crystal & symmetry & method & result \\
\hline
SrPd$_{2}$Al$_{2}$ & #129 & r2SCAN, from the optical spectrum & Drude plasma frequency 5.02 eV \\
NaNH2 & C2/m & r2SCAN+rVV10 & magnetization M 0.00 μB per atom \\